Computed values

non-crystalline InGaZnO₄ formed by cooling at 270 kelvin per picosecond, Zn atom (bonded to 4 O; 3.89 Å from the defect) at an O vacancy holding one H (charge +1; as H on metal; the missing O was bonded to 2 In, 1 Ga and 1 Zn; nearest metals Ga at 1.8 Å, In at 2.2 Å, In at 2.3 Å, Zn at 2.4 Å and In at 3.6 Å); HSE06 on r2SCAN geometries (remark: such values missed their lab check; a learned potential made the glass); ⁶⁷Zn NMR quadrupolar coupling parameter C_Q 27.7 MHz